Calculated properties

formula, space group, system, functional, remark, quadrupole coupling eQVzz/h of ⁷⁵As [MHz], net spin on the atom (in its Voronoi cell) [electrons]
zinc blende GaAs, F-43m, "arsenic vacancy next to silicon on the arsenic site, charge -1, spin 1/2, about C1 symmetry, nucleus: As with 4 Ga at 2.45 to 2.49 Å, 2.49 Å from the atom with the most spin", PBEsol on HSE06 geometries, this charge is never the stable one, 25.9, 0.055